Simulation summary

Cl-terminated rutile TiO2(110) with terminal and bridging chlorine coverages of 2.6 and 2.6 nm⁻², respectively, etch step *TiCl2 + *O + HF(g) + H2O(g) → *TiCl2-F + *O-H + H2O(g), where F is shared with Ti (HF splitting its H-F bond over TiCl2 and O, with H2O as the proton's relay), starting coordination of one Ti at the site: 4 O at 1.83, 1.84, 1.96, 2.01 Å + 2 Cl at 2.47, 2.50 Å, A_cell = 1.15 nm²; r2SCAN+rVV10 (remark: not checked against measurements; a barrierless path may exist; a higher saddle may lie on the way; includes the strain of a crowded layer; sensitive to the slab's thickness; the barrier may be largely the molecule's release from another site; the saddle covers only a later part of the step); activation barrier (from the adsorbed state) 1.05 eV; transition-state energy (relative to the separated reactants) -1.28 eV
hydroxylated wurtzite ZnO(0001), with 5.6 bridging OH per nm², reaction O-SnI3* + H2O → O-SnI2(OH)* + HI (co-reactant's ligand exchange; following O-H* + SnI4 → O-SnI3* + HI; the grafted Sn is bonded to two O of the surface; one surface proton has also moved), 1.08 nm² cell; r2SCAN+rVV10 (remark: this method missed its lab check on barriers; other bonds change too; the barrier may be largely the molecule's release from another site; the polar slab has an unscreened field; the saddle may be that of another motion); activation barrier (from the adsorbed state) 2.86 eV; transition-state energy (relative to the separated reactants) 1.49 eV; reverse barrier (from the adsorbed products) 0.65 eV
hydroxyl-covered (0001) face of hexagonal La2O3 with an areal density of 10.0 OH nm⁻², reaction O-AlMe2* + H2O → O-AlMe(OH)* + CH4 (co-reactant's ligand exchange; following O-H* + AlMe3 → O-AlMe2* + CH4; the grafted Al is bonded to one O and one OH of the surface), in-plane supercell area 1.20 nm²; RPBE//r2SCAN+rVV10 (remark: r2SCAN+rVV10 missed its lab check on barriers; a higher saddle may lie on the way; the barrier may be largely the molecule's release from another site); activation barrier (from the adsorbed state) 1.20 eV; transition-state energy (relative to the separated reactants) 0.82 eV; reverse barrier (from the adsorbed products) 2.30 eV
otherwise bare Si(001)-2×1 surface with rebonded SB-type steps, reaction Br* + H* → HBr(g) (recombinative desorption) at the two atoms of the upper terrace's last dimer (Si-Br and Si-H), in-plane supercell area 4.73 nm²; rev-vdW-DF2//r2SCAN+rVV10 (remark: r2SCAN+rVV10 missed its lab check on barriers; a lower path may exist; no saddle was found; other bonds change too; the steps were kept buckled, though a level form with spins is lower in some methods); activation barrier 2.62 eV
Ge(100)-(2×1), with one H on each dimer atom, reaction Ge-H* + AlCl3 → Ge-AlCl2* + HCl (ligand exchange on a hydrogen-ended surface), 1.28 nm² cell; ωB97M-V//r2SCAN+rVV10 (remark: not checked against measurements; a higher saddle may lie on the way; other bonds change too); activation barrier (from the adsorbed state) 1.69 eV; transition-state energy (relative to the separated reactants) 0.78 eV; reverse barrier (from the adsorbed products) 0.49 eV; overall barrier (largest rise from any state to a later one, desorption included) 1.69 eV
GaN(0001) with 0.75 ML F (relative to top-layer Ga), etch step *GaF + *N + HF(g) + H2O(g) → *GaF-F + *N-H + H2O(g), where F is shared with Ga (HF splitting its H-F bond over GaF and N, with H2O as the proton's relay), N site, starting N-Ga bonds (Å): 1.95, 1.97, 1.98, 1.99, cell 1.05 nm²; HSE06-D3(BJ)//r2SCAN+rVV10 (remark: not checked against measurements; a barrierless path may exist; a higher saddle may lie on the way; a lower path may exist; other bonds change too; the barrier may be largely the molecule's release from another site; the polar slab has an unscreened field; the saddle covers only a later part of the step); activation barrier (from the adsorbed state) 2.58 eV; transition-state energy (relative to the separated reactants) -0.57 eV
W(110) with 0.9 I per nm² on its terrace, etch step *W + *I → WI(g) (the W is an adatom, and takes I from the terrace), 1.13 nm² cell; RPBE//r2SCAN+rVV10 (remark: not checked against measurements; a higher saddle may lie on the way; the saddle may be that of another motion); activation barrier 0.41 eV; reverse barrier (from the adsorbed products) 0.26 eV
clean GaAs(111)B-2×2, reaction AsH2C(CH3)3(g) → AsHC(CH3)3* + H* (dissociative adsorption) at two atoms of one trimer (bare As and bare As), 1.66 nm² cell; rev-vdW-DF2//r2SCAN+rVV10 (remark: r2SCAN+rVV10 missed its lab check on barriers); activation barrier (from the adsorbed state) 1.77 eV; transition-state energy (relative to the separated reactants) 1.39 eV; reverse barrier 1.76 eV; overall barrier (largest rise from any state to a later one) 1.77 eV
clean In0.5Ga0.5As(110) surface, etch step (*AsH)(*Cl)GaCl2 → the surface without it + GaCl3(g) (GaCl3 leaving; once the site has reacted with 3 HCl), A_cell = 1.46 nm²; r2SCAN+rVV10 (remark: not checked against measurements; no saddle was found; the alloy is an ordered stand-in); activation barrier 1.62 eV
hydroxylated α-cristobalite SiO2(101) (single silanols, 4.9 OH/nm²), reaction O-SiHCl2* + NH3 → O-SiCl2(NH2)* + H2 (co-reactant's ligand exchange; following O-H* + SiHCl3 → O-SiHCl2* + HCl; the grafted Si is bonded to one O of the surface), A_cell = 1.63 nm²; r2SCAN+rVV10 (remark: this method missed its lab check on barriers); activation barrier (from the adsorbed state) 1.44 eV; transition-state energy (relative to the separated reactants) 0.69 eV; reverse barrier (from the adsorbed products) 1.55 eV
bare monoclinic WO3(001), etch step HCl(g) → Cl (on 1 W) + H (on 1 O) (HCl splitting its H-Cl bond, starting over W and O), 1.08 nm² cell; RPBE//r2SCAN+rVV10 (remark: not checked against measurements); activation barrier (from the adsorbed state) 0.15 eV
hydroxylated α-Al2O3(0001), with 15.3 bridging OH per nm², reaction O-H* + O-Ti(OH)3* → (O)2Ti(OH)2* + H2O (condensation; following O-H* + TiCl4 → O-TiCl3* + HCl and then O-TiCl3* + H2O → O-TiCl2(OH)* + HCl and then O-TiCl2(OH)* + H2O → O-TiCl(OH)2* + HCl and then O-TiCl(OH)2* + H2O → O-Ti(OH)3* + HCl; the grafted Ti is bonded to one O and two OH of the surface), 1.37 nm² cell; r2SCAN+rVV10 (remark: not checked against measurements); activation barrier 0.57 eV; reverse barrier (from the adsorbed products) 0.38 eV; overall barrier (largest rise from any state to a later one, desorption included) 1.07 eV